Task: estimate the binary-encounter-Bethe (BEB) theory on G0W0 levels//ωB97X-D3(BJ) result for gaseous AlMe3(NHMe2) (name: (dimethylamine)trimethylaluminium) (remark: not checked against measurements).
Answer: kiz (Maxwellian, Te = 2 eV) 6.4e-16 m³/s, kiz (Maxwellian, Te = 3 eV) 5e-15 m³/s, kiz (Maxwellian, Te = 5 eV) 3.2e-14 m³/s and kiz (Maxwellian, Te = 10 eV) 1.6e-13 m³/s

Q: What does binary-encounter-Bethe (BEB) theory on G0W0 levels//ωB97X-D3(BJ) give for gaseous ZnMe(NCO) (name: (isocyanato)(methyl)zinc) (remark: not checked against measurements)?
A: The kiz (Maxwellian, Te = 2 eV) is 1.7e-16 m³/s, the kiz (Maxwellian, Te = 3 eV) is 1.6e-15 m³/s, the kiz (Maxwellian, Te = 5 eV) is 1.1e-14 m³/s and the kiz (Maxwellian, Te = 10 eV) is 6.4e-14 m³/s.

Q: What does binary-encounter-Bethe (BEB) theory on G0W0 levels//ωB97X-D3(BJ) give for gaseous Co(EtCp)2 (name: bis(ethylcyclopentadienyl)cobalt) (remark: not checked against measurements)?
A: The kiz (Maxwellian, Te = 2 eV) is 2.1e-15 m³/s, the kiz (Maxwellian, Te = 3 eV) is 1.2e-14 m³/s, the kiz (Maxwellian, Te = 5 eV) is 6.2e-14 m³/s and the kiz (Maxwellian, Te = 10 eV) is 2.9e-13 m³/s.

Q: What does binary-encounter-Bethe (BEB) theory on G0W0 levels//ωB97X-D3(BJ) give for gaseous ZrF(OH)2 (name: fluorodihydroxozirconium) (remark: not checked against measurements)?
A: The kiz (Maxwellian, Te = 2 eV) is 6.2e-16 m³/s, the kiz (Maxwellian, Te = 3 eV) is 3.2e-15 m³/s, the kiz (Maxwellian, Te = 5 eV) is 1.6e-14 m³/s and the kiz (Maxwellian, Te = 10 eV) is 7.1e-14 m³/s.

Task: estimate the binary-encounter-Bethe (BEB) theory on G0W0 levels//ωB97X-D3(BJ) result for gaseous InH(OEt) (name: ethoxohydridoindium) (remark: not checked against measurements).
Answer: kiz (Maxwellian, Te = 2 eV) 5e-16 m³/s, kiz (Maxwellian, Te = 3 eV) 3.3e-15 m³/s, kiz (Maxwellian, Te = 5 eV) 1.9e-14 m³/s and kiz (Maxwellian, Te = 10 eV) 9.1e-14 m³/s

Q: What does binary-encounter-Bethe (BEB) theory on G0W0 levels//ωB97X-D3(BJ) give for gaseous Bi(SH)2 (name: bis(sulfanyl)bismuth) (remark: not checked against measurements)?
A: The kiz (Maxwellian, Te = 2 eV) is 9.9e-16 m³/s, the kiz (Maxwellian, Te = 3 eV) is 6.2e-15 m³/s, the kiz (Maxwellian, Te = 5 eV) is 3.2e-14 m³/s and the kiz (Maxwellian, Te = 10 eV) is 1.3e-13 m³/s.

Task: estimate the binary-encounter-Bethe (BEB) theory on G0W0 levels//ωB97X-D3(BJ) result for gaseous Hf(OMe)4(CO) (name: carbonyltetramethoxohafnium) (remark: not checked against measurements).
Answer: kiz (Maxwellian, Te = 2 eV) 5.9e-16 m³/s, kiz (Maxwellian, Te = 3 eV) 4.9e-15 m³/s, kiz (Maxwellian, Te = 5 eV) 3.2e-14 m³/s and kiz (Maxwellian, Te = 10 eV) 1.7e-13 m³/s

Task: estimate the binary-encounter-Bethe (BEB) theory on G0W0 levels//ωB97X-D3(BJ) result for gaseous Ti(C5Me5)(OMe)3 (name: trimethoxo(pentamethylcyclopentadienyl)titanium) (remark: not checked against measurements).
Answer: kiz (Maxwellian, Te = 2 eV) 1.5e-15 m³/s, kiz (Maxwellian, Te = 3 eV) 1.1e-14 m³/s, kiz (Maxwellian, Te = 5 eV) 6.4e-14 m³/s and kiz (Maxwellian, Te = 10 eV) 3.2e-13 m³/s

Task: estimate the binary-encounter-Bethe (BEB) theory on G0W0 levels//ωB97X-D3(BJ) result for gaseous Bi(vinyl)3 (name: trivinylbismuth) (remark: not checked against measurements).
Answer: kiz (Maxwellian, Te = 2 eV) 9.4e-16 m³/s, kiz (Maxwellian, Te = 3 eV) 6.5e-15 m³/s, kiz (Maxwellian, Te = 5 eV) 3.7e-14 m³/s and kiz (Maxwellian, Te = 10 eV) 1.7e-13 m³/s

Task: estimate the binary-encounter-Bethe (BEB) theory on G0W0 levels//ωB97X-D3(BJ) result for gaseous Si(OSiH3) (name: (siloxo)silicon) (remark: not checked against measurements).
Answer: kiz (Maxwellian, Te = 2 eV) 8.3e-16 m³/s, kiz (Maxwellian, Te = 3 eV) 4.1e-15 m³/s, kiz (Maxwellian, Te = 5 eV) 1.9e-14 m³/s and kiz (Maxwellian, Te = 10 eV) 8e-14 m³/s

Q: What does binary-encounter-Bethe (BEB) theory on G0W0 levels//ωB97X-D3(BJ) give for gaseous TeH(OEt) (name: ethoxohydridotellurium) (remark: not checked against measurements)?
A: The kiz (Maxwellian, Te = 2 eV) is 6.4e-16 m³/s, the kiz (Maxwellian, Te = 3 eV) is 4.1e-15 m³/s, the kiz (Maxwellian, Te = 5 eV) is 2.2e-14 m³/s and the kiz (Maxwellian, Te = 10 eV) is 1e-13 m³/s.

Q: What does binary-encounter-Bethe (BEB) theory on G0W0 levels//ωB97X-D3(BJ) give for gaseous RuBr2(CO)3 (name: dibromotricarbonylruthenium) (remark: not checked against measurements)?
A: The kiz (Maxwellian, Te = 2 eV) is 8.8e-16 m³/s, the kiz (Maxwellian, Te = 3 eV) is 6.3e-15 m³/s, the kiz (Maxwellian, Te = 5 eV) is 3.6e-14 m³/s and the kiz (Maxwellian, Te = 10 eV) is 1.7e-13 m³/s.

Q: What does binary-encounter-Bethe (BEB) theory on G0W0 levels//ωB97X-D3(BJ) give for gaseous SiMeI3 (name: triiodo(methyl)silane) (remark: not checked against measurements)?
A: The kiz (Maxwellian, Te = 2 eV) is 1.1e-15 m³/s, the kiz (Maxwellian, Te = 3 eV) is 8.2e-15 m³/s, the kiz (Maxwellian, Te = 5 eV) is 4.6e-14 m³/s and the kiz (Maxwellian, Te = 10 eV) is 2e-13 m³/s.

Task: estimate the binary-encounter-Bethe (BEB) theory on G0W0 levels//ωB97X-D3(BJ) result for gaseous CHBr3 (name: tribromomethane) (remark: not checked against measurements).
Answer: kiz (Maxwellian, Te = 2 eV) 4.5e-16 m³/s, kiz (Maxwellian, Te = 3 eV) 3.8e-15 m³/s, kiz (Maxwellian, Te = 5 eV) 2.4e-14 m³/s and kiz (Maxwellian, Te = 10 eV) 1.2e-13 m³/s

Task: estimate the binary-encounter-Bethe (BEB) theory on G0W0 levels//ωB97X-D3(BJ) result for gaseous BiMe (name: methylbismuth) (remark: not checked against measurements).
Answer: kiz (Maxwellian, Te = 2 eV) 9.3e-16 m³/s, kiz (Maxwellian, Te = 3 eV) 5e-15 m³/s, kiz (Maxwellian, Te = 5 eV) 2.3e-14 m³/s and kiz (Maxwellian, Te = 10 eV) 8.6e-14 m³/s

Q: What does binary-encounter-Bethe (BEB) theory on G0W0 levels//ωB97X-D3(BJ) give for gaseous SiH2(tBu) (name: (tert-butyl)dihydridosilicon) (remark: not checked against measurements)?
A: The kiz (Maxwellian, Te = 2 eV) is 5.2e-16 m³/s, the kiz (Maxwellian, Te = 3 eV) is 3.8e-15 m³/s, the kiz (Maxwellian, Te = 5 eV) is 2.4e-14 m³/s and the kiz (Maxwellian, Te = 10 eV) is 1.2e-13 m³/s.

Task: estimate the binary-encounter-Bethe (BEB) theory on G0W0 levels//ωB97X-D3(BJ) result for gaseous GaMe(AsH3) (name: (arsine)(methyl)gallium) (remark: not checked against measurements).
Answer: kiz (Maxwellian, Te = 2 eV) 9.3e-16 m³/s, kiz (Maxwellian, Te = 3 eV) 5.2e-15 m³/s, kiz (Maxwellian, Te = 5 eV) 2.6e-14 m³/s and kiz (Maxwellian, Te = 10 eV) 1.1e-13 m³/s

Q: What does binary-encounter-Bethe (BEB) theory on G0W0 levels//ωB97X-D3(BJ) give for gaseous InMe(OAc) (name: (acetato)(methyl)indium) (remark: not checked against measurements)?
A: The kiz (Maxwellian, Te = 2 eV) is 5.1e-16 m³/s, the kiz (Maxwellian, Te = 3 eV) is 3.4e-15 m³/s, the kiz (Maxwellian, Te = 5 eV) is 2e-14 m³/s and the kiz (Maxwellian, Te = 10 eV) is 1e-13 m³/s.

Q: What does binary-encounter-Bethe (BEB) theory on G0W0 levels//ωB97X-D3(BJ) give for gaseous NiCl2 (name: nickel dichloride) (remark: not checked against measurements)?
A: The kiz (Maxwellian, Te = 2 eV) is 1.5e-16 m³/s, the kiz (Maxwellian, Te = 3 eV) is 1.5e-15 m³/s, the kiz (Maxwellian, Te = 5 eV) is 1.1e-14 m³/s and the kiz (Maxwellian, Te = 10 eV) is 6.3e-14 m³/s.

Task: estimate the binary-encounter-Bethe (BEB) theory on G0W0 levels//ωB97X-D3(BJ) result for gaseous SnMe3Cl (name: chlorotrimethyltin) (remark: not checked against measurements).
Answer: kiz (Maxwellian, Te = 2 eV) 4e-16 m³/s, kiz (Maxwellian, Te = 3 eV) 3.5e-15 m³/s, kiz (Maxwellian, Te = 5 eV) 2.4e-14 m³/s and kiz (Maxwellian, Te = 10 eV) 1.3e-13 m³/s

Task: estimate the binary-encounter-Bethe (BEB) theory on G0W0 levels//ωB97X-D3(BJ) result for gaseous YCl (name: yttrium monochloride) (remark: not checked against measurements).
Answer: kiz (Maxwellian, Te = 2 eV) 2.5e-15 m³/s, kiz (Maxwellian, Te = 3 eV) 1e-14 m³/s, kiz (Maxwellian, Te = 5 eV) 3.6e-14 m³/s and kiz (Maxwellian, Te = 10 eV) 1.1e-13 m³/s

Q: What does binary-encounter-Bethe (BEB) theory on Hartree-Fock orbitals with an ωB97M-V threshold give for gaseous Hf(OiPr) (name: isopropoxohafnium) (remark: not checked against measurements; its ionization threshold is unsure)?
A: The kiz (Maxwellian, Te = 2 eV) is 3.2e-15 m³/s and the kiz (Maxwellian, Te = 5 eV) is 4.5e-14 m³/s.

Q: What does binary-encounter-Bethe (BEB) theory on G0W0 levels//ωB97X-D3(BJ) give for gaseous TiF(OH)3 (name: fluorotrihydroxotitanium) (remark: not checked against measurements)?
A: The kiz (Maxwellian, Te = 2 eV) is 9.8e-17 m³/s, the kiz (Maxwellian, Te = 3 eV) is 1.1e-15 m³/s, the kiz (Maxwellian, Te = 5 eV) is 9.5e-15 m³/s and the kiz (Maxwellian, Te = 10 eV) is 5.9e-14 m³/s.

Q: What does binary-encounter-Bethe (BEB) theory on G0W0 levels//ωB97X-D3(BJ) give for gaseous HfCl3 (name: hafnium trichloride) (remark: not checked against measurements)?
A: The kiz (Maxwellian, Te = 2 eV) is 4.4e-16 m³/s, the kiz (Maxwellian, Te = 3 eV) is 3.4e-15 m³/s, the kiz (Maxwellian, Te = 5 eV) is 2.2e-14 m³/s and the kiz (Maxwellian, Te = 10 eV) is 1.1e-13 m³/s.

Task: estimate the binary-encounter-Bethe (BEB) theory on Hartree-Fock orbitals with an ωB97M-V threshold result for gaseous Rh(NH3) (name: amminerhodium) (remark: not checked against measurements).
Answer: kiz (Maxwellian, Te = 10 eV) 1.1e-13 m³/s

Task: estimate the binary-encounter-Bethe (BEB) theory on G0W0 levels//ωB97X-D3(BJ) result for gaseous PdF3 (name: palladium trifluoride) (remark: not checked against measurements).
Answer: kiz (Maxwellian, Te = 2 eV) 4.3e-17 m³/s, kiz (Maxwellian, Te = 3 eV) 6.1e-16 m³/s, kiz (Maxwellian, Te = 5 eV) 5.9e-15 m³/s and kiz (Maxwellian, Te = 10 eV) 4.2e-14 m³/s

Q: What does binary-encounter-Bethe (BEB) theory on G0W0 levels//ωB97X-D3(BJ) give for gaseous Mo(NH2) (name: amidomolybdenum) (remark: not checked against measurements; a structure keeps a stray imaginary mode)?
A: The kiz (Maxwellian, Te = 2 eV) is 1.4e-15 m³/s, the kiz (Maxwellian, Te = 3 eV) is 6.8e-15 m³/s, the kiz (Maxwellian, Te = 5 eV) is 2.9e-14 m³/s and the kiz (Maxwellian, Te = 10 eV) is 1e-13 m³/s.

Task: estimate the binary-encounter-Bethe (BEB) theory on G0W0 levels//ωB97X-D3(BJ) result for gaseous MoCpCl(CO)2 (name: dicarbonylchloro(cyclopentadienyl)molybdenum) (remark: not checked against measurements; a ground state's spin is unsure).
Answer: kiz (Maxwellian, Te = 2 eV) 1.2e-15 m³/s, kiz (Maxwellian, Te = 3 eV) 7.4e-15 m³/s, kiz (Maxwellian, Te = 5 eV) 4.1e-14 m³/s and kiz (Maxwellian, Te = 10 eV) 1.9e-13 m³/s

Q: What does binary-encounter-Bethe (BEB) theory on G0W0 levels//ωB97X-D3(BJ) give for gaseous Mo(CO)4(SMe2) (name: tetracarbonyl(dimethyl sulfide)molybdenum) (remark: not checked against measurements)?
A: The kiz (Maxwellian, Te = 2 eV) is 1.6e-15 m³/s, the kiz (Maxwellian, Te = 3 eV) is 8.9e-15 m³/s, the kiz (Maxwellian, Te = 5 eV) is 4.5e-14 m³/s and the kiz (Maxwellian, Te = 10 eV) is 2.1e-13 m³/s.

Task: estimate the binary-encounter-Bethe (BEB) theory on G0W0 levels//ωB97X-D3(BJ) result for gaseous Ir(CNMe) (name: (methyl isocyanide)iridium) (remark: not checked against measurements).
Answer: kiz (Maxwellian, Te = 2 eV) 1.8e-15 m³/s, kiz (Maxwellian, Te = 3 eV) 8.9e-15 m³/s, kiz (Maxwellian, Te = 5 eV) 3.9e-14 m³/s and kiz (Maxwellian, Te = 10 eV) 1.5e-13 m³/s

Q: What does binary-encounter-Bethe (BEB) theory on Hartree-Fock orbitals with an ωB97M-V threshold give for gaseous SeH(hmds) (name: (bis(trimethylsilyl)amido)hydridoselenium) (remark: not checked against measurements)?
A: The kiz (Maxwellian, Te = 2 eV) is 7.5e-16 m³/s, the kiz (Maxwellian, Te = 3 eV) is 5.9e-15 m³/s, the kiz (Maxwellian, Te = 5 eV) is 3.9e-14 m³/s and the kiz (Maxwellian, Te = 10 eV) is 2e-13 m³/s.

Q: What does binary-encounter-Bethe (BEB) theory on G0W0 levels//ωB97X-D3(BJ) give for gaseous In(CF3) (name: (trifluoromethyl)indium) (remark: not checked against measurements)?
A: The kiz (Maxwellian, Te = 2 eV) is 2.4e-16 m³/s, the kiz (Maxwellian, Te = 3 eV) is 1.7e-15 m³/s, the kiz (Maxwellian, Te = 5 eV) is 1e-14 m³/s and the kiz (Maxwellian, Te = 10 eV) is 5.3e-14 m³/s.